{"compound": "La3SiTe2", "space_group": "Immm", "method": "r²SCAN+rVV10", "hyperbolic bandwidth [eV]": 0.00, "interband ε2 averaged over 800–2500 nm": 3.4}
{"compound": "Y3Ni4Ga4", "space_group": "Immm", "method": "r²SCAN", "closest Ni–Ga contact distance [Å]": 2.35, "closest Y–Ga contact distance [Å]": 3.03, "closest Y–Ni contact distance [Å]": 3.06}